First-principles data

## ordered NbW0.5Mo0.5S4 in #25
DFT (LDA) results
mean density of states in a window of roughly ±0.4 eV centred on EF: 0.430 states/eV per atom